ScTiCu4Al2 in P4/mmm, No. 123; optB88-vdW; calculated E_gap: 0.00 eV
KNa2P in Pmmn, No. 59; DFT (LDA) (remark: without LO-TO splitting); highest-frequency Γ mode without LO–TO splitting: 240 cm⁻¹
zinc-blende GaP in F-43m; DFT-r2SCAN; calculated minimum direct energy gap: 2.354 eV [lab value: smallest direct gap 2.78 eV (zincblende, 300 K)]
Ba2SrB2O6 in C2/m, No. 12; DFT-HSE06; calculated E_gap: 5.34 eV